DFT results

r2SCAN predicts that ScTi2Pd9 [P4/mmm] (remark: metallic, and in good metals electrons carry most of the heat) has a bulk over shear modulus of 2.09, a longitudinal sound speed of 5.47 km/s, a transverse sound speed of 2.95 km/s, a mean sound speed of 3.30 km/s, a Debye temperature of 398 K and a minimum lattice thermal conductivity of 1.0 W/(m K).